Simulation summary

Within r²SCAN+rVV10, the etch step F2(g) → F (on a further Si) + F (on the site's own Si), with the surface's Si-Si (the named bond) parted (the first reaction of F2 near the Si-Si back bond of (*O)(*Si)(*SiH)SiH; O inserted in one of its back bonds) on Si(100)-2×1 with the dangling bond of every dimer atom saturated by one H (periodic slab with a lateral area of 1.18 nm²) is found to have a ZPE correction to ΔE$_{rxn}$ (product relative to separated reactants) of 0.04 eV. The etch step (*Ge)2(*SiBr)GeBr → (*Ge)2GeBr2 + *Si (Br moving from its neighbour; once the site has reacted with 1 Br2) on bare Si0.5Ge0.5(100), with buckled dimers (p(2×2)) (lateral cell area of 1.22 nm²) was studied in r²SCAN+rVV10 (remark: one random arrangement of the alloy; other bonds change too; the product isn't quite the equation's), where its zero-point correction to the reaction energy equals -0.02 eV.